DFT results

[DFT-PBE] SrBaRu2O6 (Fm-3m): a = 8.006 Å, theoretical density = 6.771 g cm⁻³, average nearest-neighbor distance = 2.167 Å, shortest O–neighbor distance in the first coordination shell = 2.001 Å, distance from O to its farthest first-shell neighbor = 2.001 Å
[DFT-PBE] BaSrCu2O4 (Amm2), +1.6% uniaxial strain along [100]: a = 4.125 Å, unit cell dimension b = 3.833 Å, cell parameter along the c axis = 16.38 Å, theoretical density = 5.337 g cm⁻³, average nearest-neighbor distance = 2.069 Å, shortest Cu–neighbor distance in the first coordination shell = 1.872 Å
[DFT-PBE] SiC4 (No. 160): a = 2.777 Å, cell parameter along the c axis = 34.18 Å, theoretical density = 3.322 g cm⁻³, average nearest-neighbor distance = 1.618 Å, shortest C–neighbor distance in the first coordination shell = 1.529 Å, distance from C to its farthest first-shell neighbor = 1.854 Å
[DFT-PBEsol] TiZrSi4 (No. 22), under uniaxial strain of +2% in the [001] direction: a = 4.900 Å, unit cell dimension b = 8.409 Å, cell parameter along the c axis = 8.900 Å, theoretical density = 4.554 g cm⁻³, average nearest-neighbor distance = 2.620 Å, shortest Ti–neighbor distance in the first coordination shell = 2.649 Å
[DFT-PBE] Al4Ni3 (No. 12): a = 11.44 Å, unit cell dimension b = 3.883 Å, cell parameter along the c axis = 4.787 Å, theoretical density = 4.650 g cm⁻³, average nearest-neighbor distance = 2.416 Å, angle between the a and c axes of the conventional cell = 107.5 °
[DFT-PBEsol] PtNiCu2Al4 (Pmmm), +1% biaxial strain in the (001) plane: a = 3.043 Å, unit cell dimension b = 5.898 Å, cell parameter along the c axis = 5.819 Å, theoretical density = 7.772 g cm⁻³, average nearest-neighbor distance = 2.551 Å, shortest Al–neighbor distance in the first coordination shell = 2.532 Å
[DFT-PBEsol] Bi2CuLiS6 (No. 146), ε_biax = +2.4% in the (0001) plane: a = 6.677 Å, cell parameter along the c axis = 16.63 Å, theoretical density = 5.283 g cm⁻³, average nearest-neighbor distance = 2.459 Å, shortest S–neighbor distance in the first coordination shell = 2.373 Å, distance from S to its farthest first-shell neighbor = 2.776 Å
[r²SCAN+D3(BJ)] ScHO2 (No. 36), under an applied pressure of 4 GPa: a = 3.216 Å, unit cell dimension b = 12.39 Å, cell parameter along the c axis = 4.021 Å, theoretical density = 3.232 g cm⁻³, average nearest-neighbor distance = 1.534 Å, shortest Sc–neighbor distance in the first coordination shell = 2.061 Å; vs measured: ScHO2 (orthorhombic, Cmcm) at ambient pressure: density 3020 kg/m³
[DFT-PBE] CoPtNi2Si4 (Pm), +1% biaxial strain in the (010) plane: a = 5.306 Å, unit cell dimension b = 3.331 Å, cell parameter along the c axis = 11.75 Å, theoretical density = 7.735 g cm⁻³, average nearest-neighbor distance = 2.312 Å, shortest Co–neighbor distance in the first coordination shell = 2.275 Å
[PBE+D3(BJ)] Mo3WS8 (Imm2), +1.5% biaxial strain in the (010) plane: a = 3.197 Å, unit cell dimension b = 24.05 Å, cell parameter along the c axis = 5.538 Å, theoretical density = 5.680 g cm⁻³, average nearest-neighbor distance = 2.410 Å, shortest Mo–neighbor distance in the first coordination shell = 2.410 Å
[DFT-PBE] BaZrFe4P4 (C2/m), -0.8% biaxial strain in the (100) plane: a = 10.88 Å, unit cell dimension b = 3.816 Å, cell parameter along the c axis = 7.723 Å, theoretical density = 6.354 g cm⁻³, average nearest-neighbor distance = 2.344 Å, shortest Zr–neighbor distance in the first coordination shell = 2.986 Å
[DFT (r2SCAN)] Mo2WC3 (No. 187), under uniaxial strain of +1% in the [1-100] direction: a = 2.935 Å, cell parameter along the c axis = 8.472 Å, theoretical density = 10.88 g cm⁻³, average nearest-neighbor distance = 2.198 Å, shortest C–neighbor distance in the first coordination shell = 2.197 Å, distance from C to its farthest first-shell neighbor = 2.209 Å